[HSE06 + Boltzmann transport with a constant relaxation time] Ti₆O in P3̄1c, r²SCAN geometry (remark: the same calculation in r2SCAN missed its lab check on Hall coefficients for a constant mean free path): ordinary weak-field Hall coefficient at 295 K (negative if electron-like) (field along a) = 4.08 ×10⁻¹⁰ m³/C, ordinary weak-field Hall coefficient at 295 K (negative if electron-like) (field along c) = -4.62 ×10⁻¹⁰ m³/C, ordinary weak-field Hall coefficient at 295 K (negative if electron-like) (averaged over directions) = 1.18 ×10⁻¹⁰ m³/C
[r2SCAN+rVV10//rev-vdW-DF2] the reaction CH2CO* → CH2C* + O* on Mo(110) (remark: not checked against measurements): reaction energy (each species adsorbed separately) = -1.73 eV
[r2SCAN+rVV10] Ru 2-atom cluster on α-cristobalite SiO₂(101) with 4.9 F per square nanometre, most stable three-dimensional or standing geometry: shortest Ru-Ru distance within the cluster = 2.10 Å, shortest distance to a surface O atom = 2.60 Å, net Bader charge on the cluster = 0.11 e, net Hirshfeld spin moment on the cluster = 4.0 μB, adhesion energy against the free cluster frozen in this shape (positive if bound) = 0.47 eV
[HISS] N on O's site in amorphous In-Ga-Zn oxide (In:Ga:Zn = 3:2:1), at an O site originally bonded to Ga at 1.88 Å, Zn at 1.98 Å, In at 2.36 Å, In at 2.58 Å (remark: a learned potential made the glass; not checked against measurements, and a related check on crystals missed; one site in one model): reaction energy of filling the O vacancy (negative if favourable) (from ½N2, charge 0 when empty and -1 when filled, Fermi level at the conduction band minimum) = -1.43 eV, reaction energy of filling the O vacancy (negative if favourable) (from ½N2, charge +2 when empty and -1 when filled, Fermi level at the conduction band minimum) = -2.01 eV
[HSE06 on r2SCAN+rVV10 geometries] zinc blende Al0.75Sc0.25N with In on 8.33% of the cation sites, stress-free, one quasi-random Al32Sc12In4N48 cell (remark: not checked against measurements): highest filled level relative to the wurtzite phase's (aligned at the anions) = -0.16 eV, lowest empty level relative to the wurtzite phase's (aligned at the anions) = -0.50 eV
[r2SCAN+rVV10] RuCp2 adsorbed on hydroxylated bixbyite In2O3(111), with 3.4 bridging OH per nm², molecular adsorption, coverage 0.56 nm⁻² (remark: not checked against measurements): adsorption energy (negative if bound) = -0.97 eV
[HSE06] YAG (Y3Al5O12) in Ia-3d, Ge on Al's site, on the 24d site with 4 O neighbours at a mean 1.77 Å (remark: the host's gap may be too narrow; this method missed its lab check): transition level above valence band (+1/-1) = 5.38 eV, transition level below conduction band (+1/-1) = 0.91 eV
[LAK on r2SCAN geometries] amorphous In-Zn-O with In:Zn = 1:3, Zn atom (neighbours O at 1.98, 2.04, 2.09 and 2.35 Å; nearest metal Zn at 2.76 Å; 1.94 Å from the defect) at an O vacancy (charge +1; the missing O was bonded to 1 In and 3 Zn; nearest metals Zn at 1.9 Å, Zn at 1.9 Å, Zn at 2.5 Å, In at 2.6 Å and In at 3.3 Å) (remark: not checked against measurements; a learned potential made the glass; it may ionize in a larger cell; the isotropic part lacks core polarization; this form is never the stable one in HSE06): isotropic ⁶⁷Zn hyperfine coupling = 196 MHz, principal ⁶⁷Zn hyperfine value (smallest in size) = 189 MHz, principal ⁶⁷Zn hyperfine value (middle in size) = 190 MHz, principal ⁶⁷Zn hyperfine value (largest in size) = 209 MHz
[HSE06] diamond cubic silicon, As interstitial, charge 0, spin 1/2, about Cs symmetry, nucleus: Si with 1 As at 2.27 Å and 3 Si at 2.31 to 2.36 Å, 2.27 Å from the atom with the most spin (remark: the isotropic part lacks core polarization): isotropic ²⁹Si hyperfine coupling a = 13.6 MHz, axial ²⁹Si hyperfine coupling b (A∥ = a + 2b) = 0.83 MHz
[LDA] In-doped wurtzite Al₀.₇₅Sc₀.₂₅N with In on 16.7% of cation sites, fully relaxed, one Al₂₈Sc₁₂In₈N₄₈ SQS, uniform switching through the layered hexagonal (P6_3/mmc) structure (remark: the same calculation in r2SCAN+rVV10 missed its lab check; real films switch at far lower fields): intrinsic coercive field from the path's steepest slope (forward) = 17.5 MV/cm, intrinsic coercive field from the path's steepest slope (backward) = 18.1 MV/cm
[r2SCAN] alpha-alumina, complex of substitutional N on the O site and a H interstitial, charge 0, C1 symmetry, atom: the defect's N, with 1 H and 4 Al as neighbours: single-atom (Einstein) wavenumber (stiffest axis, with all other atoms held) = 981 cm-1, single-atom (Einstein) wavenumber (middle axis, with all other atoms held) = 768 cm-1, single-atom (Einstein) wavenumber (softest axis, with all other atoms held) = 627 cm-1
[r2SCAN+rVV10//rev-vdW-DF2] reaction Rh(hfac)(CO)2(g) + 1/2 Al(CH3)3(g) → Rh(s) + 1/2 Al(hfac)(CH3)2(g) + 1/2 Hhfac(g) + 1/4 C2H4(g) + 2 CO(g), Hhfac: hexafluoroacetylacetone (enol), hfac: hexafluoroacetylacetonate (remark: this method missed its lab check, putting depositions too far uphill): electronic reaction energy = 0.55 eV, reaction free energy with each gas at 1 bar (200 °C) = -0.70 eV, reaction free energy with each gas at 1 bar (300 °C) = -0.94 eV, reaction free energy with each gas at 1 bar (400 °C) = -1.17 eV